Calculated properties

When Hf6MnP2 (space group P-62m) is calculated with MACE-MPA-0 (machine-learned potential), the ΔHf is -0.71 eV atom⁻¹.

We ran PET-MAD-S 1.6 (machine-learned potential) on Ba6Au3Cu9Zn2As10 (space group P1) (middle pair) and found that its energy change ΔE on forming the pair from isolated defects is 0.654 eV.

When a (001) slab of La5Ga2 (space group C2/c) (4.3 Å film) is calculated with DFT (PBEsol), the work function is 2.89 eV.

We ran DFT-LDA on a (100) slab of SrPdNiSb2 (space group P4/nmm) (4.5 Å film) and found that its work function is 3.71 eV.

When a neutral Ra vacancy in Ra2ZnTeO6 (space group Fm-3m) (30-atom cell) is calculated with DFT (PBEsol), the total spin magnetic moment of the cell is 1.996 μB and the maximum site-projected spin moment is 0.150 μB.

When Mn_Co in CoCu6Al (space group R-3m) (1 in 4) is calculated with DFT (PBEsol), the unit-cell parameter a is 4.034 Å, the cell parameter along the c axis is 19.85 Å, the average bond length at the dopant site (8 nearest neighbors) is 2.498 Å and the ΔV_atom/V_atom is 0.832 %.

When In_Si in LaCu2GeSi (space group I4mm) (1 in 5) is calculated with r2SCAN meta-GGA, the ΔE_sub is 0.71 eV.

We ran HSE06 hybrid DFT on FeCoNi6 (space group Cmcm) and found that its computed E_gap is 0.00 eV.

We ran r²SCAN-L on Zr_Hf in Hf2TaNbGe2 (space group Immm) (1 in 10) (remark: doubtful: it includes the strain energy of another functional's geometry) and found that its ΔE_sub is -0.26 eV.

We ran r2SCAN meta-GGA on Sb_Te in CaGeTe2 (space group R-3m) (1 in 14) and found that its unit-cell parameter a is 4.347 Å, its cell parameter along the c axis is 21.89 Å, its average bond length at the dopant site (6 nearest neighbors) is 3.019 Å and its ΔV_atom/V_atom is -0.262 %.

When Cs2PtI2Br2 (space group Pmm2) is calculated with PET-OMat-S (machine-learned potential), the ΔHf is -1.21 eV atom⁻¹.

We ran DFT (PBEsol) on Ba2IrAgN (space group P4/mmm) and found that its density of states within about 0.4 eV of the Fermi energy is 0.379 states/eV per atom.

We ran r²SCAN+D3(BJ)-ATM on a (010) slab of Ba5Bi2O2 (space group C2/m) (8.3 Å film) (remark: doubtful: the gap is so narrow that the bands may be crossed or inverted) and found that its computed E_gap is 0.14 eV.

We ran N12 on a two-dimensional (2D) nanosheet of ZrS2 (zirconium(IV) sulfide) (space group R-3m) (3 layers) and found that its electron affinity χ is 5.19 eV.

We ran PET-MAD-S 1.6 (machine-learned potential) on Hf_Nb in NbRuCu (space group I4mm) (1 in 9) and found that its ΔE_sub is -0.55 eV.

We ran SevenNet-0 (machine-learned potential) on Fe_Cr (site 2 of 5) in Nb3Cr5N4 (space group P4mm) (1 in 20) and found that its ΔE_sub is 0.41 eV.